Calculated properties

Task: estimate the r²SCAN+rVV10 result for TiCl4 adsorbed on non-crystalline HfO2 with 6.7 surface OH groups per square nanometer (in-plane cell area 1.19 nm²) (remark: includes a surface proton's move; one patch of a glass that a learned potential made; the adsorbed molecule has a nearly broken bond).
Answer: change in the cell's dipole moment on adsorption (positive if its positive end points outward) -0.73 e Å, zero-point energy (ZPE) contribution to the adsorption energy 0.07 eV and harmonic entropy change of adsorption, ΔS_ads(250 °C, 1 bar) -197 J/(mol K)

Q: What does PBE0-D3(BJ)//ωB97X-D3(BJ) give for the gas-phase dissociation SiFI3 → SiFI2 + I (remark: not checked against measurements)?
A: The bond dissociation energy D_0 is 2.96 eV.

Task: estimate the r2SCAN meta-GGA result for substitutional gold on the indium site in bixbyite In2O3 (q = 0, 6-fold coordinated In site, host In–O bond lengths 2.13–2.23 Å).
Answer: QTAIM charge of a single In atom 3.8 Å away from the defect centre 1.93 e and mean Bader charge on 2 In atoms at 3.9 Å from the defect centre 1.93 e

Task: estimate the transition-state theory on rev-vdW-DF2//r²SCAN+rVV10 result for the reaction C6H6N* + H2 → aniline + H* at a full inhibitor layer of aniline (bound by aniline + OH* → C6H6N* + H2O; 4.5 per nm²) on amorphous Al2O3 with 7.2 OH per nm² (1.11 nm² cell, gas at 10 Pa) (remark: r2SCAN+rVV10 missed its lab check on layers' densities and losses; one patch of a glass that a learned potential made; the slab has a lower form).
Answer: Arrhenius activation energy at 250 °C, relative to the adsorbed state 1.69 eV, log10 of the forward rate constant from the adsorbed state (s⁻¹) at 250 °C -4.6, log10(k_−1/s⁻¹) for the reverse step at 250 °C 7.5 and log10 of the reactive uptake coefficient at 250 °C -18.9

Q: What does r²SCAN+rVV10//rev-vdW-DF2 give for the net ALD reaction RuF5(g) + 5/6 (CH3)2NNH2(g) → Ru(s) + 5 HF(g) + 5/3 HCN(g) (remark: this method missed its lab check, putting depositions too far uphill)?
A: The reaction energy without zero-point or thermal corrections is -1.20 eV, the ΔrG at 200 °C, pi = 1 bar for every gas is -4.70 eV, the ΔrG at 300 °C, pi = 1 bar for every gas is -5.36 eV and the ΔrG at 400 °C, pi = 1 bar for every gas is -6.03 eV.

Q: What does TASK on r²SCAN geometries give for 4H-SiC (P63mc) doped with 7.6×10²⁰ cm⁻³ As (1.56% of the Si sublattice) (periodic neutral impurity centers of 3m symmetry, pseudo-cubic site with a first shell of 4 C, pristine r2SCAN lattice vectors, non-SOC calculation) (remark: the same calculation in HSE06 missed its lab check; another form is close in energy, and other methods may prefer it)?
A: The optical effective mass for E ∥ c (pure host, rigid bands, equal electron count) is 0.497 m0 and the Drude effective mass transverse to the c axis of the dopant-free host with the same number of electrons in rigid bands is 0.373 m0.

Q: What does r²SCAN+rVV10 give for CoCp2 adsorbed on Si(111), with one H on each top Si atom (coverage 0.87 per nm², intact) (remark: the gap nearly closes, so it's sensitive to the cell and method)?
A: The net Bader charge of the adsorbate is 0.13 e, the E_vac(after adsorption) − E_vac(before adsorption) is -0.74 eV and the absolute value of the Hirshfeld magnetic moment on the adsorbate is 0.82 Bohr magnetons.

Q: What does r2SCAN meta-GGA give for a hydrogen interstitial defect complexed with substitutional magnesium on the zinc site in ZnO (charge +1, Cs symmetry, atom: the defect's Mg, with 4 O as neighbours)?
A: The maximum eigenvalue of the atom's 3×3 on-site Hessian block (all other atoms frozen) is 15.1 eV/Å², the on-site force constant along the intermediate principal axis (all other atoms fixed) is 14.2 eV/Å² and the minimum principal value of the onsite force-constant tensor Φii (all other atoms clamped) is 11.7 eV/Å².